an O vacancy plus added H and F near the interface between amorphous HfO2 and the amorphous In3GaZn2O8 beneath it (a-HfO2 side of interface 1, d = 0.1 Å) was studied in HSE06 (remark: one site in one model; shallow levels aren't counted), where its equilibrium charge state over the entire bandgap of amorphous In3GaZn2O8 equals 2 e.
H interstitial near the amorphous Al2O3/amorphous In3GaZn2O8 interface (2.3 Å deep in the amorphous Al2O3 measured from interface #1, number of bonds: 1 to O for charge +1 e, 1 to Ga and 1 to In for charge -1 e) was studied in r2SCAN (remark: one site in one model; shallow levels aren't counted), where its equilibrium charge state over the entire bandgap of amorphous In3GaZn2O8 equals 1 e.